formula & space group & system & method & near-Fermi-level density of states (DOS, window half-width ≈ 0.2 eV) [states/eV per atom] & spin polarisation of the electronic states near the Fermi level [%] & max. atomic spin moment ms [μ_B] \\
\hline
FeCoGa (100) surface & I4mm, No. 107 & 4.3 Å film & r2SCAN & 0.710 & -58.50 & 3.108 \\